At the PET-OMat-S (machine-learned potential) level, CrCdSTe (P3m1) (+0.5% uniaxial strain along [1-100]) shows an E(ε) − E(0) of 0.056 meV per atom and a longitudinal stress in uniaxial tension (+) or compression (−) of 0.200 GPa.
According to r2SCAN, Pt4V2Nb2O13 (Imm2) has a calculated E_CBM − E_VBM over the mesh k-points only (may exceed the true E_g, taken as 0 if below 0.1 eV) of 0.00 eV.
At the r2SCAN level, CoFe (R-3m) shows a magnetic moment of 2.24 μB/atom. When CoFe (ordered CsCl type, Pm-3m) is measured, the saturation moment per atom is 2.5 μB (298 K, atomically ordered, approximate value).
At the r2SCAN level, K2SnGeCl6 (Pm) (+1.5% biaxial strain in the (100) plane) shows an atomic volume of 30.7 A^3/atom.
At the PBE level, Cd2HgZnS4 (P3m1) shows a calculated energy gap of 0.66 eV.
According to rev-vdW-DF2, Ru2IrNiSi8 (P2/m) has an electronic density of states near the Fermi level (within about 0.4 eV) of 0.423 states/eV per atom.
According to PBE, ScCu2InO4 (P2/m) (+1% biaxial strain in the (001) plane, other dimensions held) has an effective mass of electrons of 0.66 m_0.
At the HSE06 level, Zn2GeHfO6 (R3) (+0.8% biaxial strain in the (0001) plane) shows a calculated energy gap of 4.52 eV.
According to r²SCAN+rVV10, Pd3Au3Sn2 (Amm2) (on the lattice of Co3Au3Sn2) has an electronic density of states near the Fermi level (within about 0.2 eV) of 0.344 states/eV per atom.
According to PBE, PbTiO3 (Amm2) (on the lattice of PbZrO3) has an average nearest-neighbor distance ⟨d_NN⟩ of 1.975 angstrom and a mean bond length between the Ti site and its 6 nearest neighbours of 2.133 angstrom.
At the BLYP level, cubic perovskite BaZrO3 (at 5 GPa) shows a min. optical phonon freq. at Γ (imag. as negative) of 100.6 1/cm.
At the PET-OMat-S (machine-learned potential) level, LuN (Fm-3m) shows a G_Hill of 135.5 GPa, a Hill Young's modulus E_H of 314.8 GPa, a C11 of 340.1 GPa, a C12 of 62.75 GPa, a C44 of 133.4 GPa and a Poisson's ratio (Hill) of 0.162.
At the PBE level, KSbV2O8 (R-3) shows a min. optical phonon freq. at Γ (imag. as negative) of 40.80 1/cm.
At the PBE level, Na2LiClBr2 (P3m1) (-3% biaxial strain in the (0001) plane) shows a calculated E_g (direct) of 4.246 eV.
At the MACE-MPA-0 (machine-learned potential) level, W2MoSi6 (C2/m) (+1% biaxial strain in the (010) plane, other dimensions held) shows an E(ε) − E(0) of 5.776 meV per atom and a mean biaxial stress (tension positive) of 6.676 GPa.
According to PBE, WMoO6 (Amm2) (at 6 GPa) has a calculated energy gap of 1.28 eV.
According to r²SCAN+rVV10, CuSnO2 (P4mm) has an electronic density of states near the Fermi level (within about 0.2 eV) of 0.298 states/eV per atom and a mean Fermi speed of 4.342 10⁵ m/s.
According to PBE, an ultrathin sheet of WTe2 has an electron affinity (EA) of 3.63 eV.
According to PBE+rVV10L, FeSeS (Pmn2_1) (+2.4% biaxial strain in the (100) plane) has a min. optical phonon freq. at Γ (imag. as negative) of 153.1 1/cm.
According to PBE, TiSnS4 (Imma) (-0.75% biaxial strain in the (100) plane) has a longest S–neighbour distance in the first coordination sphere of 2.626 angstrom and a strain perpendicular to the (100) plane of 0.321 %.
At the PW91 level, ZrPtSi2 (Pmc2_1) shows an atomic volume of 16.9 A^3/atom.
At the Stillinger-Weber (force field) level, Cd5SSe4 (R3m) (+3% biaxial strain in the (001) plane) shows an E(ε) − E(0) of 17.05 meV per atom and a mean biaxial stress (tension positive) of 3.239 GPa.
According to PET-MAD-S 1.6 (machine-learned potential), Sc3In2N5 (I4/mmm) has a C44 of 143.1 GPa, a Poisson's ratio (Hill) of 0.225, a polycrystalline longitudinal elastic wave velocity v_l of 7.748 km s⁻¹, a S-wave velocity of the polycrystalline material of 4.615 km s⁻¹ and a Debye temperature Θ_D from the average sound velocity of 668.0 K.
At the MACE-MPA-0 (machine-learned potential) level, Hf2Ti2N3 (R3m) shows an atomic volume of 12.0 A^3/atom.